DFT results

[DFT (LDA)] orthorhombic CrSb2 (#43), +3% biaxial strain in (010), no Poisson relaxation: density of electronic states g(E) within roughly 0.4 eV on either side of the Fermi level = 0.374 states/eV per atom, highest spin magnetic moment among all atomic sites = 3.261 μB; vs measured: unstrained CrSb2 (marcasite/loellingite type, Pnnm): ordered moment 1.94 μB (for Cr, 4 K, neutron diffraction)
[PBE+D3(BJ)] P (Cmce): density of electronic states g(E) within roughly 0.4 eV on either side of the Fermi level = 0.076 states/eV per atom